First-principles data

| crystal | space group | system | method | remark | p-projected spin magnetization within the atom's PAW sphere [electrons] |
|---|---|---|---|---|---|
| monoclinic hafnium oxide | P2$_1$/c, no. 14 | selenium at the oxygen position (SeO), charge +1, spin 1/2, on the O site with 3 Hf at a mean 2.08 Å, about C1 symmetry, nucleus: O with 4 Hf at 2.13 to 2.32 Å, 2.93 Å from the atom with the most spin | HSE06 | this charge is never the stable one | 0.014 |